| Formula | Space group | Case | Method | Remark | Surface energy γ [J m⁻²] |
|---|---|---|---|---|---|
| D022 niobium trialuminide(100) slab | I4/mmm, #139 | thickness t = 3.8 Å | GGA-PBE | doubtful: it includes the strain energy of another functional's geometry | 2.02 |
| Ga₂AlAs₃(010) slab | Cm, #8 | thickness t = 6.0 Å | GGA-PBEsol | - | 0.80 |
| Al₂SeS(100) slab | Pmn2₁, #31 | thickness t = 5.6 Å | LDA | doubtful: it includes the strain energy of another functional's geometry | 0.78 |
| SrYCoO₄(100) slab | I4mm, #107 | thickness t = 5.5 Å | GGA-PBEsol | - | 1.35 |
| RhCuAl₂(110) slab | P4/mmm, #123 | thickness t = 4.2 Å | RPBE | doubtful: it includes the strain energy of another functional's geometry | 1.39 |
| hafnium orthosilicate (HfSiO₄) | P4̄2₁m, #113 | (100)-oriented surface, thickness t = 9.0 Å | WC | doubtful: it includes the strain energy of another functional's geometry | 0.58 |
| Mg₃ZnO₄(112̄0) slab | R3̄m, #166 | thickness t = 4.5 Å | GGA-PBE | - | 2.04 |
| BAlSb2 | R3m | (11-20) surface, 8.1 Å film | r²SCAN | - | 0.53 |
| VAlO₃(0001) slab | R3̄, #148 | thickness t = 9.1 Å | GGA-PBEsol | - | 1.71 |
| pyrite iridium(IV) sulfide(001) slab | - | thickness t = 11.3 Å | GGA-PBEsol | - | 0.72 |
| AlCu(101̄1) slab | R3̄m, #166 | thickness t = 9.6 Å | EAM (force field) | - | 1.36 |
| PtPdGe₂(100) slab | Pmn2₁, #31 | thickness t = 7.3 Å | GGA-PBEsol | - | 1.39 |
| PtCoO₂ delafossite(112̄0) slab | - | thickness t = 5.7 Å | MACE-MPA-0 (machine-learned potential) | - | 0.97 |
| lithium aluminium hydride (LiAlH₄) | P4̄3m, #215 | (110)-oriented surface, thickness t = 11.3 Å | LDA | doubtful: it includes the strain energy of another functional's geometry | 0.22 |
| GaAl₂PAs₂(100) slab | I4̄m2, #119 | thickness t = 6.0 Å | GGA-PBE | - | 0.76 |
| VMoGe₄(010) slab | P2₁/m, #11 | thickness t = 5.2 Å | GGA-PBEsol | doubtful: it includes the strain energy of another functional's geometry | 1.87 |